Calculated properties

Si-Si bond cleavage in Si(SiH3)F2-SiH3 (a cluster model of silicon) by NH3 in aqueous solution, explicit solvation by 3 further H2O, 1 mol dm⁻³ etchant, by an associative mechanism by LC-ωPBE-D3(BJ)/SMD//B3LYP-D4 (remark: this method missed its lab check; in ωB97M-V/SMD it lies below a neighboring minimum, so is no barrier from that side) => ΔG(separated reactants → TS3) at 25 °C with 2 H transfers in TS3 90.5 kJ mol⁻¹
amorphous Ga-Zn oxide (Ga:Zn = 2:1), Ga atom (bonded to 4 O at 1.83 to 1.92 Å) (the higher in coupling of 2 such), defect-free, quenched sample 1 by r2SCAN with semicore states (remark: such values missed their lab check; a learned potential made the glass; the sign means little, as η is near 1) => C_Q(⁷¹Ga) 17.7 MHz
non-crystalline In-Zn oxide of metal composition In:Zn = 1:1, nearest metal to an H on metal at interstitial H (charge -1) by HSE06 ΔSCF on r2SCAN geometries (remark: not checked against measurements; a learned potential made the glass; some sites include a lasting rearrangement of the glass; most sites probably have a lower form) => 1σ width of the In 3d core-level shift (CLS) distribution for the 6 sites where that species is In 0.38 eV
gas-phase ion-pair formation e⁻ + GeMeI2 → GeMeI⁺ + I⁻ + e⁻ by ωB97M-V//ωB97X-D3(BJ) (remark: not checked against measurements) => thermodynamic threshold energy at 0 K 6.88 eV
the aqueous equilibrium [ZnCl(H2O)5]⁺ + Cl⁻ ⇌ [ZnCl2(H2O)2] + 3 H2O by PBE0-D3(BJ)/SMD//B3LYP-D4 with no outer waters (remark: the same calculation in ωB97M-V/SMD missed its lab check; the method's mean absolute error on like measurements is 8.8 log units) => log10 of the association constant at 25 °C 12.1
surface reaction RuCl4(ads) + AlCl2(ads) → AlCl3(ads) + RuCl3(ads) on Al-terminated RuAl(100) by optB88-vdW//rev-vdW-DF2 (remark: this method puts whole depositions too far uphill; a bond is so stretched that an adsorbate may be little more than its pieces) => reaction energy for separately adsorbed reactants and products -0.75 eV
HfSi (space group Pnma), Hf-Si divacancy by r2SCAN meta-GGA (remark: this method missed its lab check on diffusion in compounds; a lower path may exist) => activation energy for migration along [100] 2.26 eV, Qa (E_f + Em), stoichiometric crystal at 300 °C 6.08 eV, activation energy for migration along [001] 2.27 eV, activation enthalpy for diffusion parallel to c, ΔHf + ΔHm, at stoichiometry and 300 °C 6.10 eV
β-Si3N4 (space group P63/m), Au on Si's site, charge -2, spin 1/2, about C1 symmetry, nucleus: N with 2 Si at 1.66 to 1.67 Å and 1 Au at 2.09 Å, 2.09 Å from the atom with the most spin by r2SCAN on HSE06 geometries (remark: in a test radical the isotropic part was over 25% off the all-electron value) => isotropic ¹⁴N hfcc 55.9 MHz, ¹⁴N anisotropic hyperfine constant b (A∥ = a + 2b) 13.1 MHz
gas-phase reaction SiF3(NEt2) → SiF3 + NEt2 by ωB97M-V//PBE0-D3(BJ) (remark: not checked against measurements) => bond dissociation enthalpy at 298 K 442.8 kJ mol⁻¹, Gibbs free energy of reaction at 298 K and 1 bar 389 kJ mol⁻¹, Gibbs free energy of reaction at 500 K and 1 bar 351 kJ mol⁻¹, Gibbs free energy of reaction at 700 K and 1 bar 314 kJ mol⁻¹
the gas-phase reaction H2O + cyclo[OSiH2OSiH2] → HOSiH2OSiH2OH, second reactant: a molecular model of a siloxane ring of two Si; surface modeled: silica by r2SCAN-D4//ωB97X-D3(BJ) (remark: not checked against measurements) => heat of reaction ΔH at 298 K -126.1 kJ mol⁻¹
cleavage of the PH2–F bond in gas-phase PH2F by r2SCAN-D4//ωB97X-D3(BJ) (remark: not checked against measurements) => D_0 4.60 eV
Al-doped Ir(100) (one substitutional Al in the topmost layer) by r2SCAN+rVV10 on rescaled rev-vdW-DF2 geometries (remark: the same calculation in rev-vdW-DF2 missed its lab check on pure metals; the real surface reconstructs, unlike this one) => Al_Ir defect formation energy with chemical potentials from solid Al and solid Ir -1.86 eV, seg. energy (ref. like site at depth 3.8 Å, negative favors this site) -0.43 eV